Calculated properties

Ti2N2S (space group Cmc21)
functional: HISS
theoretical energy band gap: 2.49 eV

CaWO4 (space group I41/a), +1% isotropic strain within the (100) plane
functional: r²SCAN
theoretical energy band gap: 4.46 eV

Pd5Au (space group P4/mmm)
functional: HSE03
theoretical energy band gap: 0.00 eV

In2Al4AsPSb4 (space group Cm), +1.12% shear strain between [001] and [010]
functional: HSE
theoretical energy band gap: 0.30 eV

ordered CuIn0.5Al0.5S1.5Te0.25Se0.25 (space group P1), at 1.5 GPa
functional: GLLB-SC
theoretical energy band gap: 1.97 eV

RuIr3 (space group Pm-3m)
functional: WC
theoretical energy band gap: 0.00 eV

SrLuF5 (space group Immm)
functional: GGA-PBEsol
theoretical energy band gap: 5.53 eV

Mg2CrTaN4 (space group P2/m)
functional: PBEsol+DMFT
theoretical energy band gap: 0.91 eV

ordered GeSe0.5Te0.5, two-dimensional structure
functional: r²SCAN
theoretical energy band gap: 0.65 eV

Gd3Pb7 (space group Cmmm)
functional: HSEsol
theoretical energy band gap: 0.00 eV

BaNiO3 (space group P63mc), +1.5% isotropic strain within the (0001) plane
functional: HSE
theoretical energy band gap: 3.15 eV

MnPd5 (space group Cmmm)
functional: r²SCAN
theoretical energy band gap: 0.00 eV

La3Mn2N3P2 (space group I4/mmm)
functional: GGA-PBEsol
theoretical energy band gap: 0.00 eV

LaY2Co2B2O3 (space group I4/mmm), -0.5% isotropic strain within the (001) plane
functional: GGA-PBEsol
theoretical energy band gap: 0.00 eV

M-carbon (C)
functional: GGA-PBEsol
theoretical energy band gap: 3.42 eV
observed: C (phase not stated): band gap = 5.4 eV

Sr3Mg2P4 (space group C2/m), -1% isotropic strain within the (100) plane
functional: LAK
theoretical energy band gap: 0.29 eV

Pb3SnS4 (space group C2/m), 46% unlike-species pairs, C2/m ordering
functional: HSE
theoretical energy band gap: 0.30 eV

BaFeSbO6 (space group P312), non-spin-polarized
functional: SCAN
theoretical energy band gap: 0.00 eV

Pb2ScTaO6 (space group P4/mmm)
functional: GGA-PBEsol
theoretical energy band gap: 1.97 eV

infinite-layer SrCuO2 (space group P4/mmm)
functional: GGA-PBEsol
theoretical energy band gap: 0.00 eV
observed: SrCuO2 (phase not stated): optical gap = 1.8 eV (charge-transfer gap)

Na2ScMnO4 (space group P2/m)
functional: PBEsol+DMFT
theoretical energy band gap: 1.17 eV

CsCdCoH6 (space group P312), at 12 GPa
functional: HSE
theoretical energy band gap: 3.26 eV

Fe2AgGa3 (space group P4/mmm)
functional: r²SCAN
theoretical energy band gap: 0.00 eV

Ti5Fe4Au (space group P4/mmm)
functional: r2SCAN+rVV10
theoretical energy band gap: 0.00 eV